When the initial uptake of MoO2Cl2 after the inhibitor acetylacetone (enol) (100 Pa; a full layer wherever it stays) on bare Pt(111) versus amorphous HfO2 with 6.7 OH per nm² (precursor at 10 Pa) is calculated with transition-state theory on rev-vdW-DF2//r2SCAN+rVV10 (no better than guessing on published processes) (remark: this method missed its lab check on sticking probabilities; first steps on ideal surfaces, not a film's selectivity; one patch of a glass that a learned potential made; the limits are for a further step that takes 1 s or no time; this approach missed its lab check on selectivity; uptake on HfO2 is rough; uptake on Pt(111) may be too high), the lower limit of the common logarithm of the Pt(111)-to-HfO₂ uptake-rate ratio at 250 °C is -1.9 and the upper bound of log_10(r_Pt(111)/r_HfO₂), r = uptake rate, at 250 °C is 5.6.